{"formula": "CoBi7Sb24S48", "sg": "P1, #1", "xc": "r2SCAN+rVV10", "G-modulus [GPa]": 16, "elastic modulus (E) [GPa]": 40}